Compound & Functional & Remark & Activation energy for migration of the Ag interstitial or interstitialcy along [001] [eV] & Activation energy for migration of the Ag interstitial or interstitialcy along [1-40] [eV] \\
\hline
Ag diffusion along the Σ17 (410)[001] symmetric tilt grain boundary in fcc Cu & DFT (PBEsol) & the same calculation in r2SCAN missed its lab check; may depend on the cell's width & 1.11 & 2.04 \\